DFT results

crystal  symmetry  theory  ΔE(VB1–VB2) [eV]
SnSb₂Te₄  R3̄m  r2SCAN+rVV10  0.70
KInCl₂F₂  P4/mmm  DFT-r2SCAN  0.54
Cd3PI2Br  Pm  r2SCAN+rVV10  0.02
IrCuCdH₆  C2  DFT-r2SCAN  0.46
RaYCuSe₃  Cmcm  r2SCAN+rVV10  0.03
CsNaV₂O₆  C2/c  DFT-r2SCAN  0.00
Li₂Ba₂ThS₅  C2/m  r2SCAN+rVV10  0.06
Na[B(OH)₃][B₃O₃F₂(OH)₂]  P1̄  DFT-r2SCAN  0.00
RbTl2ErBr6  R3  r2SCAN+rVV10  0.14
Lu(TeO3)F  P21/m  DFT-r2SCAN  0.00
RbTl₂In₃Cl₆  C2/m  r2SCAN+rVV10  0.24
AgHg₂Br₅  Cm  r2SCAN+rVV10  0.29
CeAg8Se6  R-3  DFT-r2SCAN  0.00
Cs₃Nd₂HoO₆  C2/m  DFT-r2SCAN  0.00
TbYCu₂O₄  P3̄m1  DFT-r2SCAN  0.00
K3AsF6  P21/c  DFT-r2SCAN  0.00
zinc orthotitanate (Zn₂TiO₄)  Imma  DFT-r2SCAN  0.11
cotunnite-type barium bromide  -  r2SCAN+rVV10  0.00
claudetite (arsenic trioxide)  -  r2SCAN+rVV10  0.01
Fr₂HF  I4₁/amd  r2SCAN+rVV10  0.00
BaZnTiSe₄  P4/nbm  r2SCAN+rVV10  0.00
Sc6SeO12  R-3  DFT-r2SCAN  0.00
C₆H₁₂N₂O₄  P2₁  r2SCAN+rVV10  0.00
Fr(NH₃)NH₂  Pnma  DFT-r2SCAN  0.00